Task: estimate the rev-vdW-DF2//r2SCAN+rVV10 result for the reaction MoO2(acac)2 → MoO(acac)2* + O* (MoO2(acac)2 = bis(acetylacetonato)dioxomolybdenum) at a full inhibitor layer of acetic acid (bound by AcOH → C2H3O* + O* + ½ H2; 3.9 per nm²) on bare Mo(110) (1.54 nm² cell) (remark: not checked against measurements; other bonds change too).
Answer: reaction energy from the separated reactants to the adsorbed products -2.62 eV